Simulation summary

- Ir₅Ni (space group No. 123), with the lattice vectors of Ir₅Pt: DFT-LDA electronic density of states near the Fermi level (within about 0.2 eV) 1.234 states/eV per atom
- Nb₂Re₂S₇Te (space group No. 6), under uniaxial strain of +1% in the [010] direction: HSE06+D3 calculated Eg (direct) 1.603 eV, E(ε) − E(0) 1.121 meV per atom, σ_uniaxial (tensile > 0) 2.012 GPa
- TiNi₂Ga (space group No. 123): LAK electronic density of states near the Fermi level (within about 0.2 eV) 0.718 states/eV per atom, average electron speed at the Fermi level 2.907 10⁵ m/s
- Hf5Ga2Ge3 (space group R-3m): r2SCAN meta-GGA calculated band gap Eg 0.00 eV
- YCoC (space group No. 131): DFT-LDA (remark: doubtful: it includes the strain energy of another functional's geometry) ΔEf -0.34 eV atom⁻¹
- BaPb5 (space group P6/mmm): HISS electronic density of states near the Fermi level (within about 0.2 eV) 0.376 states/eV per atom
- In₃GaS₄ (space group No. 8), under biaxial strain of +1% in the (100) plane: HSE06+D3(BJ) calculated Eg (direct) 1.540 eV
- NbMoPt₆ (space group No. 123), under biaxial strain of -1.5% in the (001) plane: DFT (PBEsol) perpendicular strain ε⊥ along the (001) normal 1.749 %